Computed values

compound, space group, theory, remark, ΔE_f [eV per atom]
In2Ga2P3Sb, Cmm2, r2SCAN+rVV10, doubtful: it includes the strain energy of another functional's geometry, -0.3
Mg4ZnSe5, R-3m, PBEsol, -, -1.1
SrAuZn2Ga, I4mm, HSE06, doubtful: it includes the strain energy of another functional's geometry, -0.4
Rb4OSe, P4/mmm, r2SCAN, -, -1.1
Ba₃Hf₂O₉Zr, Cmmm, SevenNet-l3i5 (machine-learned potential), -, -3.3
Mg2Zn2TeS3, Cm, PBEsol+D3(BJ), doubtful: it includes the strain energy of another functional's geometry, -1.0
Hg2SnGeAs4, I-42m, LAK, doubtful: it includes the strain energy of another functional's geometry, 0.1
Ge₂S₇Sc₂, C2/m, MACE-MPA-0 (machine-learned potential), -, -0.9
AgLiP₂, C2/m, HSE06, -, -0.3
Ga₃TiZn₃, R-3m, WC, doubtful: it includes the strain energy of another functional's geometry, -0.2
Na2Ga2SSe3, R3m, HSE06+D3(BJ), doubtful: it includes the strain energy of another functional's geometry, -0.1
GeNTi₂, P6₃/mmc, TM, -, -1.3
CuPd₂Sn, Fm-3m, PET-OMat-S (machine-learned potential), -, -0.4
TaW4, I4/m, RPA@r2SCAN, -, -0.1
Cd2HgZnSe3S, Pmm2, MACE-MPA-0 (machine-learned potential), -, -0.5
Cd₃HgPt₄, I4/mmm, r2SCAN+SOC, -, -0.3